[r2SCAN+rVV10] a-SiO2 (normal density, bond-switching model), one Ne atom (remark: this method missed its lab check on average over such films; the glass is a bond-switching model; in some cells the top is approximate, as no saddle converged): overall permeation barrier along the optimal minimum-energy path (MEP) through the glass, referenced to the isolated gas species (5-cell median) = 0.10 eV, ZPVE-corrected permeation energy barrier (top of the easiest percolation path through the glass, free gas taken as zero, median over 5 cells) = 0.13 eV, median diffusion activation energy ED (5 cells, maximum along the most favourable pathway through the glass, measured from the most stable site) = 0.27 eV, zero-point-corrected migration barrier (maximum along the most favorable pathway through the glass, referenced to the deepest site, median of 5 simulation cells) = 0.29 eV